r²SCAN run on KNa2H3Cl6 (C2/m) finished: computed bandgap = 6.12 eV